Computed values

La₂IrAu (Pbcm, No. 57) | r2SCAN meta-GGA | reaction energy for releasing solid La: 1.08 eV per La atom